orthorhombic Ti5Pd (space group Cmmm) (+2% axial strain in the [100] direction) was studied in MEAM (force field), where its uniaxial stress σ (positive in tension) equals 1.754 GPa.